We ran MS-PBEl on VTa₂ (I4/mmm, No. 139) and found that its density of states within about 0.2 eV of the Fermi energy is 1.514 states/eV per atom and its average band velocity magnitude at EF is 4.009 10⁵ m/s.

We ran vdW-DF3-opt2 on Ag₅Zr (Cmmm, No. 65) and found that its density of states within about 0.2 eV of the Fermi energy is 0.739 states/eV per atom.

We ran WC on ZnNi₂Sc₂ (Immm, No. 71) and found that its density of states within about 0.2 eV of the Fermi energy is 0.654 states/eV per atom.

When Sn3Si7 (Imm2) is calculated with OFR2, the density of states within about 0.2 eV of the Fermi energy is 0.085 states/eV per atom.

When D019 AlZr₃ is calculated with PBEsol+SOC, the density of states within about 0.2 eV of the Fermi energy is 0.873 states/eV per atom.

We ran GAM on CoTi₄Si (I422, No. 97) and found that its density of states within about 0.2 eV of the Fermi energy is 1.298 states/eV per atom.

We ran DFT-PBEsol on NiAs-type ScTe (-2% axial strain in the [1-100] direction) and found that its density of states within about 0.2 eV of the Fermi energy is 0.810 states/eV per atom and its average band velocity magnitude at EF is 3.164 10⁵ m/s.

When Pt₂Mn₃ (P4/mmm, No. 123) (+2% axial strain in the [100] direction) is calculated with DFT-r2SCAN (remark: not the ground state), the density of states within about 0.2 eV of the Fermi energy is 0.387 states/eV per atom, the spin polarisation near the Fermi level is -35.24 % and the largest single-site spin moment (m_max) is 4.197 μ_B.